Calculations on aluminium niobate [F$\bar{4}$3m, #216] with HSE06 yield a ΔH$_f$ of -2.97 eV atom⁻¹.